DFT results

Au$_5$Pd [#123]; SOGGA; E$_{form}$ 0.0 eV per atom
Mg$_3$CuO$_4$ [#221]; LDA; volume 9 Å³/atom